Task: estimate the r2SCAN+rVV10, averaged at 300 K result for GaTlCl4 (space group I-42m, #121).
Answer: average effective mass of holes 1.18 m_e

Task: estimate the r2SCAN+D4, averaged at 300 K result for BiAsO4 (space group I41/a).
Answer: average effective mass of holes 1.26 m_e

Q: What does r2SCAN, averaged at 300 K give for SrCd2Br6 (space group Pbcn)?
A: The average effective mass of holes is 3.46 m_e.

Q: What does r2SCAN+rVV10, averaged at 300 K give for α-Ga2O3 (space group R-3c, #167)?
A: The average effective mass of holes is 1.94 m_e.

Q: What does r2SCAN+rVV10, averaged at 300 K give for Pb2CdP2O8 (space group C2/c, #15)?
A: The average effective mass of holes is 3.84 m_e.

Task: estimate the r2SCAN+rVV10, averaged at 300 K result for CdAl2O(BO3)2 (space group R32).
Answer: average effective mass of holes 5.48 m_e

Task: estimate the r2SCAN, averaged at 300 K result for NaGe2N3 (space group Cmc21).
Answer: average effective mass of holes 2.27 m_e

Task: estimate the r2SCAN+rVV10, averaged at 300 K result for InTl2LiCl6 (space group Fm-3m, #225).
Answer: average effective mass of holes 1.73 m_e

Task: estimate the r2SCAN+rVV10, averaged at 300 K result for LiAsTeO6 (space group P312).
Answer: average effective mass of holes 4.20 m_e

Q: What does r2SCAN+rVV10, averaged at 300 K give for ZnBiO2Cl (space group P21/m, #11)?
A: The average effective mass of holes is 1.73 m_e.

Q: What does r2SCAN+rVV10, averaged at 300 K give for ZnPb2TeO6 (space group Fm-3m, #225)?
A: The average effective mass of holes is 1.27 m_e.

Q: What does r2SCAN+rVV10, averaged at 300 K give for AlAsO4 (space group I41md, #109)?
A: The average effective mass of holes is 1.42 m_e.

Task: estimate the r2SCAN, averaged at 300 K result for MgAg2F4 (space group I4/mmm, #139).
Answer: average effective mass of holes 7.31 m_e

Q: What does r2SCAN+rVV10, averaged at 300 K give for HgThAs2O8 (space group I-4m2, #119)?
A: The average effective mass of holes is 1.24 m_e.

Task: estimate the r2SCAN+rVV10, averaged at 300 K result for CdBiLiCl6 (space group P312, #149).
Answer: average effective mass of holes 1.76 m_e

Q: What does r2SCAN, averaged at 300 K give for ZnYCsSe3 (space group Cmcm, #63)?
A: The average effective mass of holes is 0.72 m_e.